Simulation summary

1. monoclinic ZnS (zinc sulphide) (space group Cm, monoclinic), neutral S_i, 30 atoms per supercell: PBEsol maximum change in position of a host atom 1.276 angstrom
2. hexagonal InGaSe2 (space group P6_3mc, hexagonal), isolated sheet, 1L: PBE+D3(BJ) (remark: doubtful) EA 4.2 eV
3. trigonal Sn6C5Ge (space group P3m1, trigonal), As_C (site 5 of 5), 1/15 substitution: r2SCAN+rVV10 substitution energy 0.1 eV
4. monoclinic LuScTaNbO8 (space group P2, monoclinic): PBE polycrystalline shear modulus in the Voigt-Reuss-Hill approximation 59.15 GPa, Young's modulus E in the Hill approximation 157.6 GPa, highest Gamma-point phonon wavenumber of the calculated cell 788.6 cm⁻¹, enthalpy of mixing ΔH_mix from the P2 end members Sc2TaNbO8 and Lu2TaNbO8 7.041 meV/atom, Poisson's ratio (Voigt–Reuss–Hill average) 0.332, longitudinal wave velocity of the polycrystalline aggregate 5.810 km/s
5. rhombohedral GeScSbSe4 (space group R3m, rhombohedral), isolated sheet, 1L: vdW-DF-cx (remark: doubtful) E_vac − EF 5.0 eV
6. monoclinic Ge3Si3N8 (space group Pm, monoclinic): SevenNet-l3i5 (machine-learned potential) E_f -0.6 eV per atom
7. monoclinic SnGeSe2 (space group Pm, monoclinic): PBE unit-cell parameter a 4.302 angstrom, unit-cell parameter b 4.114 angstrom, unit cell dimension c 5.984 angstrom, density 5.480 g/cm^3, mean nearest-neighbour distance 2.719 angstrom, average distance between Se and its 6 nearest neighbours 2.995 angstrom
8. rhombohedral MgZnSe2 (space group R-3m, rhombohedral): PBE theoretical largest energy gap near the Fermi level 0.332 eV, theoretical HOMO-LUMO gap 0.332 eV